crystal & symmetry & case & method & unpaired electron count at charge +1 & unpaired electron count at charge 0 & unpaired electron count at charge -2 \\
\hline
Ga4TiO8 & C2/m & interstitial O & r2SCAN with HSE06 band edges & 1 & 0.00 & 0.00 \\